Simulation summary

HSE06 hybrid DFT gives ZrNbPd12Sb2 (space group I4/mmm) (+1.6% uniaxial strain along [100]) a calculated band gap of 0.00 eV.
GW (G0W0 from r2SCAN) gives C14H20CuF12N2O2 (space group P2/c) a calculated band gap of 5.13 eV.
GAM gives NiRu$_2$Ge$_2$ (space group P4/mbm, no. 127) (at 5 GPa) a calculated band gap of 0.00 eV.
HSE06+D3 predicts that C$_2$H$_5$N$_{11}$O$_2$ (space group P$\bar{1}$, no. 2) (at 4.5 GPa) has a calculated band gap of 2.98 eV.
r2SCAN meta-GGA predicts that Mn$_8$Co$_{10}$NiPd (space group I4/mmm, no. 139) (at 7.5 GPa) has a calculated band gap of 0.00 eV.
r2SCAN meta-GGA predicts that ZrV$_2$O$_6$ (space group Cm, no. 8) (spins up-up-down) has a calculated band gap of 0.25 eV.
Measurements on unstrained TiIr (phase not stated) find a band gap of 0 eV (a metal, no gap). DFT (PBEsol) predicts that TiIr (space group P4/mmm) (-2.4% uniaxial strain along [001], other dimensions held) has a calculated band gap of 0.00 eV.
HSE06 hybrid DFT gives Ru6In5P (space group Immm) a calculated band gap of 0.00 eV.